compound & space group & system & method & remark & result \\
\hline
CdZn4S5 & I-4 & P on S's site & r2SCAN+rVV10, against HSE06's band edges & - & acceptor charge transition level referenced to the VBM 1.03 eV; depth of the defect's deepest level from the nearer band edge 1.03 eV; photon energy at the acceptor emission maximum 1.67 eV; classical capture barrier height in the configuration coordinate diagram 1.80 eV \\
Hf3NiS6 & P31m, no. 157 & Sc-on-Hf substitution & r2SCAN, against HSE06's band edges & - & acceptor charge transition level referenced to the VBM 0.41 eV; depth of the defect's deepest level from the nearer band edge 0.41 eV \\
AlSi3C3N & P3m1, no. 156 & Al-on-Si antisite & a hydrogen-like model (on r2SCAN's band mass) & a hydrogen-like estimate & acceptor charge transition level referenced to the VBM 0.16 eV; depth of the defect's deepest level from the nearer band edge 0.16 eV \\
VTlNa2O4 & I-42m, no. 121 & N-on-O substitution & r2SCAN, against HSE06's band edges & - & acceptor charge transition level referenced to the VBM 1.63 eV; depth of the defect's deepest level from the nearer band edge 1.63 eV; classical capture barrier height in the configuration coordinate diagram 1.06 eV \\